Calculated properties

[LDA] CoFeSr2N4 in Cmc2_1 (remark: doubtful: it includes the strain energy of another functional's geometry): formation energy referenced to the Cmce phases of SrFeN2 and SrCoN2 = -17.25 meV per atom
[r2SCAN+rVV10] K2NaAlP2 in Ibam, Sr substituting for K, 1 in 8 (remark: doubtful: the moment doesn't fit the electron count, so bands are partly filled on this k-mesh): calculated maximum bandgap in the neighbourhood of the Fermi energy = 1.856 eV, calculated energy gap between occupied and unoccupied states = 0.000 eV
[rev-vdW-DF2] Nb7BaO9 in P4/mmm, gallium dopant on a niobium site (site 3 of 3), sublattice concentration 1/14: density of states within about 0.4 eV of the Fermi energy = 0.277 states/eV per atom
[r2SCAN] FrAg2CuSe2 in C2/m: cell length a = 9.567 Å, b lattice parameter = 5.975 Å, length of lattice vector c = 7.073 Å